First-principles data

## Σ55 (756)[11-2] symmetric tilt grain boundary in bcc Nb
GGA-PBEsol results
remark: the same calculation in r2SCAN missed its lab check
EGB: 1.321 J m-2

## asymmetrical tilt boundary (0 1 -1)/(1 5 -6) in face-centered cubic rhodium, tilt axis [111], misorientation 8.9°
GGA-PBEsol results
remark: not checked against measurements; a lower structure may exist
EGB: 1.24 J m-2